Calculated properties

Within ωB97M-V with measured sublimation enthalpies, the Ir(CH2CHCH2)(CO)3 + O2 reaction Ir(CH2CHCH2)(CO)3(g) + 3 O2(g) → Ir(s) + 3 CO2(g) + 3 CO(g) + 5/2 H2(g) (remark: this method missed its lab check) is found to have a ΔH(298 K) of reaction of -11.54 eV. the reaction MoF5(gas) + 39/4 SiH2Cl2(gas) ⟶ MoSi2(solid) + 5/4 SiF4(gas) + 13/2 SiHCl3(gas) + 13/2 H2(gas) was studied in ωB97M-V with measured sublimation enthalpies and rev-vdW-DF2's formation energy of the solid (remark: this method missed its lab check), where its ΔH(298 K) of reaction equals -9.33 eV. Within ωB97M-V with measured sublimation enthalpies, the reaction Cu(hfac)2(g) + SiH(CH3)3(g) → Cu(s) + Si(CH3)3(OC(CF3)(CHC(CF3)(O)))(g) + Hhfac(g) (Hhfac: hexafluoroacetylacetone (enol), hfac: hexafluoroacetylacetonate) (remark: this method missed its lab check) is found to have a ΔH(298 K) of reaction of -1.42 eV. the reaction Ni(EtCp)2(g) + Si2H6(g) → NiSi2(s) + 2 cyclo[C(CHCH3)CHCHCHCH](g) + 4 H2(g) was studied in ωB97M-V with measured sublimation enthalpies and rev-vdW-DF2's formation energy of the solid (remark: this method missed its lab check), where its ΔH(298 K) of reaction equals 0.02 eV. Within ωB97M-V with measured sublimation enthalpies and rev-vdW-DF2's formation energy of the solid, the reaction 1/2 [Cu(iPr-amd)]2(g) + 2 Al(CH3)3(g) → CuAl(s) + Al(iPr-amd)(CH3)2(g) + 1/2 CH2CCH2(g) + 5/2 CH4(g) (iPr-amd: N,N'-diisopropylacetamidinate) (remark: this method missed its lab check) is found to have a ΔH(298 K) of reaction of -2.54 eV. Within ωB97M(2) with measured sublimation enthalpies, the reaction Ni(CH2CHCH2)Cp(g) + 16 N2O(g) → Ni(s) + 8 CO2(g) + 5 H2(g) + 16 N2(g) (remark: the same calculation in ωB97M-V missed its lab check) is found to have a ΔH(298 K) of reaction of -47.37 eV. the reaction Ti(N(CH3)2)2Cl2(g) + 2 Al(CH3)3(g) + 3/2 H2(g) → TiAl(s) + Al(CH3)Cl2(g) + 2 CH3NCH2(g) + 5 CH4(g) was studied in ωB97M(2) with measured sublimation enthalpies and rev-vdW-DF2's formation energy of the solid (remark: the same calculation in ωB97M-V missed its lab check), where its ΔH(298 K) of reaction equals -0.48 eV. the reaction 5 MoOCl4(g) + 8 SiH3N(CH3)2(g) → Mo5Si3(s) + 5 SiCl4(g) + 3 CH3NCH2(g) + 5 HCN(g) + 5 CO(g) + 26 H2(g) was studied in ωB97M-V with measured sublimation enthalpies and rev-vdW-DF2's formation energy of the solid (remark: this method missed its lab check), where its ΔH(298 K) of reaction equals -4.21 eV. Within ωB97M(2) with measured sublimation enthalpies and rev-vdW-DF2's formation energy of the solid, the reaction Ni(iPr-amd)2(g) + 3 AlH3(N(CH3)3)(g) → NiAl3(s) + 2 CH3CH(CH3)NC(CH3)NC(CH3)CH3(g) + 3 N(CH3)3(g) + 11/2 H2(g) (iPr-amd: N,N'-diisopropylacetamidinate) (remark: the same calculation in ωB97M-V missed its lab check) is found to have a ΔH(298 K) of reaction of -0.24 eV. the reaction 3/2 [Cu(iPr-amd)]2(g) + 4 Al(CH3)3(g) → Cu3Al(s) + 3 Al(iPr-amd)(CH3)2(g) + 3 C2H4(g) + 3 H2(g) (iPr-amd: N,N'-diisopropylacetamidinate) was studied in ωB97M(2) with measured sublimation enthalpies and rev-vdW-DF2's formation energy of the solid (remark: the same calculation in ωB97M-V missed its lab check), where its ΔH(298 K) of reaction equals -2.75 eV. Within CCSD(T) with measured sublimation enthalpies, the reaction Pt(CH3)2(cod)(g) + CH3CH2OH(g) → Pt(s) + cod(g) + CH3CHO(g) + 2 CH4(g) (cod: 1,5-cyclooctadiene) is found to have a ΔH(298 K) of reaction of -1.12 eV. the reaction W((CH3)3CN)2(N(CH3)2)2(g) + 2 AlH3(N(CH3)3)(g) → W(s) + 2 AlH3(g) + 6 CH3NCH2(g) + 3 C2H6(g) was studied in ωB97M(2) with measured sublimation enthalpies (remark: the same calculation in ωB97M-V missed its lab check), where its ΔH(298 K) of reaction equals 8.24 eV. Within ωB97M-V with measured sublimation enthalpies and rev-vdW-DF2's formation energy of the solid, the reaction of gaseous TiCl4 with 8 SiH2I2(g) to give solid TiSi2, 4 SiI4(g), 2 SiCl2(g) and 8 H2(g) (remark: this method missed its lab check) is found to have a ΔH(298 K) of reaction of 1.62 eV. Within ωB97M-V with measured sublimation enthalpies, the reaction Ru(dmpd)2(g) + CH3OH(g) → Ru(s) + 2 Hdmpd(g) + HCHO(g) (Hdmpd: 2,4-dimethyl-1,3-pentadiene, dmpd: 2,4-dimethylpentadienyl) (remark: this method missed its lab check) is found to have a ΔH(298 K) of reaction of -0.51 eV. the reaction 2 NiCp(NO)(g) + 3 Al(CH3)3(g) → Ni2Al3(s) + 2 CpH(g) + HCN(g) + 2 CO(g) + 1/2 N2(g) + 6 CH4(g) was studied in ωB97M-V with measured sublimation enthalpies and rev-vdW-DF2's formation energy of the solid (remark: this method missed its lab check), where its ΔH(298 K) of reaction equals -9.39 eV. Within ωB97M-V with measured sublimation enthalpies, the reaction MoOCl4(g) + 3 HCOOH(g) → Mo(s) + 3 CO2(g) + 4 HCl(g) + H2O(g) (remark: this method missed its lab check) is found to have a ΔH(298 K) of reaction of -1.50 eV.